PBE run on Ca₂YNbO₆ (calcium yttrium niobium oxide) [P2₁/c] finished: net magnetization = 0.00 μB/atom